DFT results

When zinc-blende AlP in F-43m (+3% biaxial strain in the (111) plane) is calculated with DFT (r2SCAN), the ΔE vs. the undeformed cell is 22.17 meV/atom and the average in-plane stress (tensile positive) is 5.518 GPa.
When monoclinic lead chloride in P2<sub>1</sub>/m (ε<sub>biax</sub> = +0.5% in the (100) plane) is calculated with vdW-DF2, the ΔE vs. the undeformed cell is 0.163 meV/atom and the average in-plane stress (tensile positive) is 0.149 GPa.
When tetragonal Cu<sub>2</sub>InAlS<sub>4</sub> in I-42m (uniaxial ε_[001] = -4.5%, ε<sub>⊥</sub> = 0) is calculated with PET-OMAD-S (machine-learned potential), the ΔE vs. the undeformed cell is 12.65 meV/atom and the axial stress under uniaxial loading (tensile positive) is -4.800 GPa.
When Cd2Sn2As2BiSb in C2 (+2.4% uniaxial strain along [100]) is calculated with DFT (r2SCAN), the ΔE vs. the undeformed cell is 2.641 meV/atom and the axial stress under uniaxial loading (tensile positive) is 1.110 GPa.
When tetragonal Cs<sub>2</sub>SeF<sub>2</sub>Cl<sub>4</sub> in I4/mmm (+0.75% strain applied along the [110] axis) is calculated with DFT (LDA), the ΔE vs. the undeformed cell is 0.082 meV/atom and the axial stress under uniaxial loading (tensile positive) is 0.160 GPa.
When SC16 gallium arsenide (+3% strain applied along the [001] axis) is calculated with DFT (r2SCAN), the ΔE vs. the undeformed cell is 6.875 meV/atom and the axial stress under uniaxial loading (tensile positive) is 3.519 GPa.
When orthorhombic gallium monoxide in Imm2 (-1% strain applied along the [010] axis) is calculated with MACE-MPA-0 (machine-learned potential), the ΔE vs. the undeformed cell is 0.480 meV/atom and the axial stress under uniaxial loading (tensile positive) is -0.966 GPa.
We ran PET-OMat-S (machine-learned potential) on silicon-III (ε<sub>biax</sub> = -1% in the (001) plane) and found that its ΔE vs. the undeformed cell is 1.992 meV/atom and its average in-plane stress (tensile positive) is -1.775 GPa.
When cubic TaNiGa in F-43m (+2% (001) biaxial strain, out-of-plane dimension fixed) is calculated with DFT (r2SCAN), the ΔE vs. the undeformed cell is 15.56 meV/atom and the average in-plane stress (tensile positive) is 7.702 GPa.
We ran DFT (r2SCAN) on cubic BeZn<sub>3</sub>Te<sub>4</sub> in P-43m (ε<sub>biax</sub> = -3% in the (001) plane) and found that its ΔE vs. the undeformed cell is 12.57 meV/atom and its average in-plane stress (tensile positive) is -2.583 GPa.
We ran r2SCAN+D3(BJ) on trigonal SrBiAsO<sub>6</sub> in P312 (+2.4% (0001) biaxial strain, out-of-plane dimension fixed) and found that its ΔE vs. the undeformed cell is 16.48 meV/atom and its average in-plane stress (tensile positive) is 7.434 GPa.
We ran DFT (r2SCAN) on rhombohedral MgTiN<sub>2</sub> in R-3m (ε<sub>biax</sub> = +3% in the (0001) plane) and found that its ΔE vs. the undeformed cell is 29.30 meV/atom and its average in-plane stress (tensile positive) is 15.50 GPa.
We ran hybrid DFT (HSE06) on tetragonal CaFe<sub>2</sub>Si<sub>2</sub> in I4/mmm (+1% strain applied along the [100] axis) (remark: doubtful) and found that its ΔE vs. the undeformed cell is 0.624 meV/atom and its axial stress under uniaxial loading (tensile positive) is 0.980 GPa.
We ran DFT (PBEsol) on MgZn2O3 in I4/mmm (+1.6% biaxial strain in the (001) plane) and found that its ΔE vs. the undeformed cell is 3.546 meV/atom and its average in-plane stress (tensile positive) is 3.738 GPa.
When tetragonal Ba<sub>2</sub>SrLa<sub>3</sub>Ca<sub>6</sub> in I4mm (+3% (110) biaxial strain, out-of-plane dimension fixed) is calculated with CHGNet 0.3.0 (machine-learned potential), the ΔE vs. the undeformed cell is 8.041 meV/atom and the average in-plane stress (tensile positive) is 0.921 GPa.
We ran GFN1-xTB (tight binding) on cubic Pd<sub>7</sub>Cd in Fm-3m (uniaxial ε_[110] = +2.4%, ε<sub>⊥</sub> = 0) and found that its ΔE vs. the undeformed cell is 4.389 meV/atom and its axial stress under uniaxial loading (tensile positive) is 3.298 GPa.
We ran BEEF-vdW on tetragonal BaAu<sub>2</sub>O<sub>4</sub> in I4<sub>1</sub>/a (uniaxial ε_[001] = +2.4%, ε<sub>⊥</sub> = 0) and found that its ΔE vs. the undeformed cell is 5.167 meV/atom and its axial stress under uniaxial loading (tensile positive) is 4.512 GPa.
We ran MACE-MPA-0 (machine-learned potential) on FeB-type titanium monosilicide (ε<sub>biax</sub> = -1% in the (001) plane) and found that its ΔE vs. the undeformed cell is 2.853 meV/atom and its average in-plane stress (tensile positive) is -3.141 GPa.
We ran PET-OMat-S (machine-learned potential) on Ruddlesden-Popper Sr<sub>3</sub>Fe<sub>2</sub>O<sub>6</sub> (strained +3% in shear between [001] and [110]) (remark: not the ground state) and found that its ΔE vs. the undeformed cell is 2.122 meV/atom and its shear stress component is 1.582 GPa.
When monoclinic lead dioxide in C2/m (+3% strain applied along the [010] axis) is calculated with PET-OMat-S (machine-learned potential), the ΔE vs. the undeformed cell is 6.068 meV/atom and the axial stress under uniaxial loading (tensile positive) is 4.112 GPa.
We ran BLYP on TiSiO4 in Cmmm (+4.5% shear strain between [010] and [001]) and found that its ΔE vs. the undeformed cell is 6.723 meV/atom and its shear stress component is 4.923 GPa.
We ran r2SCAN+D3(BJ) on monoclinic W<sub>3</sub>MoS<sub>4</sub>O<sub>4</sub> in Pm (-3% strain applied along the [100] axis) and found that its ΔE vs. the undeformed cell is 14.38 meV/atom and its axial stress under uniaxial loading (tensile positive) is -10.59 GPa.
We ran PET-OMat-S (machine-learned potential) on triclinic ordered GaSe<sub>0.75</sub>S<sub>1.25</sub> in P1 (ε<sub>biax</sub> = -1.2% in the (001) plane) and found that its ΔE vs. the undeformed cell is 1.354 meV/atom and its average in-plane stress (tensile positive) is -0.143 GPa.
We ran PET-OMAD-S (machine-learned potential) on orthorhombic bismuth niobate in Cmc2<sub>1</sub> (ε<sub>biax</sub> = +1% in the (001) plane) and found that its ΔE vs. the undeformed cell is 1.916 meV/atom and its average in-plane stress (tensile positive) is 2.229 GPa.